DFT results

PBEsol ΔSCF on r²SCAN+rVV10 geometries predicts that a surface Ti atom (bonded to 8 Si, and to N of the adsorbate; 0.1 Å above the adsorbate-free surface's top heavy atom; one of 2 alike) beside intact adsorbed Ti(NMe2)4 on pristine (001) facet of C54-type TiSi₂ (θ = 0.64 nm⁻²) (remark: its lab check passed, but had no case like this; the thin slab distorts; the surface is metastable, as it has a lower form; partly dissociated, with a bond stretched by over 18%; its calibration, in a metal, may not carry over) has a Ti 2p3/2 core-level binding energy relative to EF (calibrated against one experimental peak) of 454.12 eV.
HSE06 ΔSCF on r²SCAN+rVV10 geometries gives a Ti atom (bonded to 4 Cl, and to As of the surface) of intact adsorbed TiCl4 on clean GaAs(110) slab (θ = 0.74 nm⁻²) (remark: its lab check passed, but had no case like this; its calibration, in a metal, may not carry over; less sure, as electrons probably drifted into a level that the hole pulls down; less sure for a transition metal in a compound) a Ti 2p3/2 core-level binding energy (CLBE, from the surface's pre-adsorption vacuum level, aligned to one measured peak) of 461.17 eV.
RPBE ΔSCF on r²SCAN+rVV10 geometries gives a surface Ti atom (bonded to 5 N, and to O of the adsorbate; 0.2 Å above the adsorbate-free surface's top heavy atom) beside the adsorbed product of the step Ti(OiPr)4 → Ti(OiPr)3* + OiPr* on clean TiN(100) slab (θ = 0.86 nm⁻²) (remark: its lab check passed, but had no case like this; not fully relaxed in its magnetic state; its calibration, in a metal, may not carry over; the product may have lower forms) a Ti 2p3/2 core-level binding energy relative to EF (calibrated against one experimental peak) of 455.20 eV.
r²SCAN ΔSCF on r²SCAN+rVV10 geometries gives a Ti atom (bonded to 4 I, and to 3 O of the surface) of intact adsorbed TiI4 on bare, unpassivated (0001) surface of the α polymorph of Al₂O₃ (θ = 0.73 nm⁻²) (remark: its lab check passed, but had no case like this; partly dissociated, with a bond stretched by over 18%; its calibration, in a metal, may not carry over; at best metastable, as a reacted form is lower; less sure, as electrons probably drifted into a level that the hole pulls down; less sure for a transition metal in a compound) a Ti 2p3/2 core-level binding energy (CLBE, from the surface's pre-adsorption vacuum level, aligned to one measured peak) of 462.44 eV.
RPBE ΔSCF on r²SCAN+rVV10 geometries predicts that a surface Ti atom (bonded to 9 Ti, and to O and Ru of the adsorbate; 0.2 Å below the adsorbate-free surface's top heavy atom; one of 2 alike) beside reacted RuO4 (split into ORu (on Ti) and 3 × O (on Ti)) on pristine titanium (0001) substrate (θ = 0.84 nm⁻²) (remark: its lab check passed, but had no case like this; other products may be lower) has a Ti 2p3/2 core-level binding energy relative to EF (calibrated against one experimental peak) of 453.67 eV and a Ti 2p3/2 relative binding energy (substrate line set to zero) of -0.07 eV.